DFT results

When hexagonal SrPd₅(11-21) on rhombohedral MgPdF₆(01-12) is calculated with r2SCAN+rVV10 (remark: this method failed a lab check: work of separation), the work of separation is 2.85 J/m². We ran r2SCAN+rVV10 on tetragonal TiGa₃(001) on rhombohedral NaHF₂(01-12) (remark: this method failed a lab check: work of separation) and found that its work of separation is 0.43 J/m².